Calculated properties

The reaction [C2H3O2]* + MoO2Cl2 → Cl* + [C2H3O2]MoO2Cl* at a full inhibitor layer of acetic acid (bound by AcOH + OH* → C2H3O2* + H2O; 4.1 per nm²) on Mo native oxide, modeled as a-MoO3 with 4.1 OH/nm² (1.46 nm² cell) was studied in r2SCAN+rVV10 (remark: not checked against measurements; one patch of a glass that a learned potential made; the reference layer relaxed to a lower form), where its reaction energy with the products still adsorbed, referenced to the separated reactants equals -0.88 eV.
The reaction MoCp2H2 → MoH(C5H5)2* + H* (MoCp2H2 = bis(cyclopentadienyl)dihydridomolybdenum) on amorphous HfO2 surface bearing 6.7 OH groups per nm² (1.19 nm² cell) was studied in r2SCAN+rVV10 (remark: not checked against measurements; one patch of a glass that a learned potential made), where its reaction energy with the products still adsorbed, referenced to the separated reactants equals 0.18 eV.
Within RPBE//r2SCAN+rVV10, the reaction CoCp(CO)2 → Co(CO)2* + C5H5* (CoCp(CO)2 = dicarbonyl(cyclopentadienyl)cobalt) on bare Cu(111) surface (0.88 nm² cell) (remark: not checked against measurements; its electronic state is in doubt; the path was followed in a higher electronic state) is found to have a reaction energy with the products still adsorbed, referenced to the separated reactants of 1.11 eV.
Within r2SCAN+rVV10, the reaction Ru(EtCp)2 → C14H17Ru* + H* (by C-H scission; Ru(EtCp)2 = bis(ethylcyclopentadienyl)ruthenium) at a full inhibitor layer of acetone (bound by acetone → C3H5O* + ½ H2; 4.4 per nm²), less one molecule per cell, on bare Ru(0001) surface (1.57 nm² cell) (remark: not checked against measurements; the inhibitors move aside, over an unknown barrier) is found to have a reaction energy with the products still adsorbed, referenced to the separated reactants of -0.98 eV.
The reaction N-H* + HfCp(NMe2)3 → N-Hf(NMe2)3* + CpH (HfCp(NMe2)3 = (cyclopentadienyl)tris(dimethylamido)hafnium) on TiN(111) capped with a complete NH layer in place of the next N layer (0.93 nm² cell) was studied in RPBE//r2SCAN+rVV10 (remark: not checked against measurements), where its reaction energy with the products still adsorbed, referenced to the separated reactants equals 2.13 eV, its net reaction energy with reactants and products at infinite separation equals 1.58 eV and its desorption energy of the gaseous by-product equals -0.56 eV.
The reaction [C6H5N]H* + Ta(NtBu)(NMe2)3 → [C6H5N]Ta(NtBu)(NMe2)2* + HNMe2 (Ta(NtBu)(NMe2)3 = (tert-butylimido)tris(dimethylamido)tantalum) at a full inhibitor layer of aniline (bound by aniline → C6H6N* + ½ H2; 2.7 per nm²), less one molecule per cell, on bare W(110) surface (1.48 nm² cell) was studied in r2SCAN+rVV10 (remark: not checked against measurements), where its reaction energy with the products still adsorbed, referenced to the separated reactants equals -1.27 eV and its net reaction energy with reactants and products at infinite separation equals -0.96 eV.
The reaction Mo(CO)6 → MoC4O4* + CO* + CO* on bare WC(0001) with W termination (0.88 nm² cell) was studied in optB88-vdW//r2SCAN+rVV10 (remark: not checked against measurements; other bonds change too), where its annealed-surface reaction energy, separated reactants to adsorbed products equals -4.87 eV.
Within HSE06-D3(BJ)//r2SCAN+rVV10, the reaction [C8H17O3P]H* + MoCl5 → [C8H17O3P]MoCl4* + HCl at a full inhibitor layer of octylphosphonic acid (bound by OctPO3H2 + OH* → PC8H18O3* + H2O; 4.1 per nm²) on amorphous SiO2 surface bearing 4.1 OH groups per nm² (1.45 nm² cell) (remark: not checked against measurements; one patch of a glass that a learned potential made; the slab has a lower form) is found to have a reaction energy with the products still adsorbed, referenced to the separated reactants of 0.86 eV and a net reaction energy with reactants and products at infinite separation of -0.21 eV.
The reaction C6H17N2Si* → CH2* + C5H15N2Si* at a full inhibitor layer of bis(dimethylamino)dimethylsilane (bound by SiMe2(NMe2)2 → SiC6H17N2* + ½ H2; 2.0 per nm²) on bare Mo(110) (1.54 nm² cell) was studied in optB88-vdW//r2SCAN+rVV10 (remark: r2SCAN+rVV10 missed its lab check on layers' densities and losses; the products may lie far above their lowest places), where its reaction energy with products adsorbed equals -0.18 eV.